Computed values

indium gallium aluminum antimonide (InGaAl3Sb5) (Imm2) | DFT (PBEsol) (remark: doubtful) | static dielectric constant κ: 17
moganite (SiO2), biaxial ε_∥ = +1.5%, (100) plane | r2SCAN meta-GGA | static dielectric constant κ: 4 [observed: unstrained SiO2 (phase not stated): static permittivity = 3.9]
potassium indium bromide (KIn2Br3) (Immm) | DFT (PBEsol) | static dielectric constant κ: 22
CaC2-type BaO2, [001]–[110] shear strain: +1.5% | DFT (PBEsol) | static dielectric constant κ: 16 [observed: unstrained BaO2 (C11, I4/mmm): static permittivity = 10.7 (at 2 MHz)]
potassium gold cadmium sulfide (KAuCdS2) (P2/c) | r2SCAN meta-GGA | static dielectric constant κ: 9
Al2AsSb (C222) | DFT (PBEsol) (remark: doubtful) | static dielectric constant κ: 13
CsRbK2Au2Sb2 (Pm), -1.5% biaxial strain in the (001) plane | DFT (PBEsol) (remark: doubtful) | static dielectric constant κ: 14
Sr2HgO2Br2 (C2/m) | r²SCAN+D3(BJ) | static dielectric constant κ: 10
Lu2BiSbO6 (R3) | DFT (PBEsol) (remark: doubtful: two programs disagree under PBEsol) | static dielectric constant κ: 16
Al4S4TeSe (Imm2) | DFT (PBEsol) | static dielectric constant κ: 8
indium tantalum fluoride (InTaF6) (R-3) | r2SCAN meta-GGA | static dielectric constant κ: 9
yttrium scandium gallium nitride (YSc2GaN4) (Pmm2) | DFT (PBEsol) | static dielectric constant κ: 13
BaInO6I (P312) | r²SCAN+D3(BJ)-ATM | static dielectric constant κ: 9
CsKBi2O4 (C2) | DFT (PBEsol) | static dielectric constant κ: 14
zinc indium zirconium nitride (ZnIn2ZrN4) (I-4) | r²SCAN+D3(BJ) | static dielectric constant κ: 12
strontium indium iodide (SrIn2I4) (C2/m), under 4 GPa | r2SCAN meta-GGA | static dielectric constant κ: 22